Simulation summary

crystal  symmetry  functional  calculated band gap [eV]
orthorhombic Li2SiO3  #36  DD-r2SCANH  9.63